Simulation summary

| formula | symmetry | method | remark | result |
|---|---|---|---|---|
| monoclinic Sr3SbAs | P2_1/c | r²SCAN+rVV10 shifted to the HSE06 gap | - | index of refraction at 589 nm almost perpendicular to the ab-plane 3.74; refractive index nb at 589 nm 3.85; principal refractive index at 589 nm (7° from a) 4.02 |
| trigonal SrCa2S3 | P-3m1 | r2SCAN | - | pressure derivative of the band gap -37.7 meV/GPa; computed derivative of the band gap with respect to ln V 2.18 eV; computed V(∂Eg^dir/∂V) 1.69 eV; K 58.0 GPa |
| monoclinic BaAg2HfF8 | P2/m | r2SCAN | - | computed minimum direct energy gap 2.84 eV; bandgap calculated with spin–orbit coupling (SOC) 2.78 eV |
| rhombohedral PrOF | R-3m | r2SCAN | - | minimum praseodymium–oxygen bond distance d_min 2.39 Å; minimum praseodymium–fluorine bond distance d_min 2.55 Å |
| orthorhombic BaSrMgS3 | Pnma | r²SCAN+SOC | - | hole-band spin splitting 0.00 meV; VB spin-splitting coefficient α 0.00 eV Å; conduction-band spin splitting 0.00 meV; linear spin-splitting coefficient of the conduction band 0.00 eV Å |
| monoclinic C9H11N3O2 | Cc | r²SCAN+rVV10 | - | hole effective mass along a direction 5° from [10−1] 7.3 m_e; hole effective mass along a direction 12° from [101] 44 m_e; hole effective mass along the b axis 48 m_e |
| Pd3Cu2Ag2 | C2/m | r2SCAN | metallic, and in good metals electrons carry most of the heat | B/G 3.55; longitudinal sound velocity vL 4.38 km s⁻¹; transverse sound velocity 1.98 km s⁻¹; mean acoustic wave velocity 2.23 km s⁻¹; Debye temp. 272 K; amorphous limit of the lattice thermal conductivity 0.78 W m⁻¹ K⁻¹ |
| triclinic C18H14N2O2 | P-1 | r²SCAN+rVV10 shifted to the HSE06 gap | - | refractive index at 589 nm at 46° to the c axis 1.74; principal refractive index at 589 nm (18° from a) 1.79; index of refraction at 48° to the b-axis for a wavelength of 589 nm 2.03 |
| monoclinic Y6Si2AsTe3 | C2/m | r²SCAN+rVV10 | - | CIELAB lightness L* 65; CIELAB a* 2; colour coordinate b* 2; CIELAB chroma C* 3 |
| trigonal Rb3Zn2PdF9 | P-3m1 | r2SCAN | - | asymptotic Curie temperature -72 K |
| tetragonal MgRh3In2 | P4/mmm | r2SCAN | - | minimum magnesium–rhodium bond distance d_min 2.73 Å; minimum rhodium–indium bond distance d_min 2.73 Å |
| triclinic LiGdP2S6 | P-1 | r2SCAN | - | E_hull 0.0 meV atom⁻¹; cohesive energy (E_coh) 4.07 eV per atom; ρ_calc 3.10 g/cm^3 |